DFT results

Task: estimate the r2SCAN+SOC result for monoclinic K3Rh3Te5Se (space group Cm, monoclinic) (remark: doubtful: it includes the strain energy of another functional's geometry).
Answer: energy of mixing from KRhSe2 and KRhTe2 in the R-3m structure 10.50 meV/atom

Task: estimate the r2SCAN+SOC result for KRhTeSe (space group R3m) (remark: doubtful: it includes the strain energy of another functional's geometry).
Answer: energy of mixing from KRhSe2 and KRhTe2 in the R-3m structure 5.140 meV/atom